Calculated properties

Neutral $\mathrm{Ca_{i}}$ in Ca3 In8 Mg3 (C2/m, no. 12) (28-atom cell, from the pure elements) was studied in optB88-vdW (remark: doubtful: it includes the strain energy of another functional's geometry), where its formation energy E$_{f}$ equals 1.30 eV.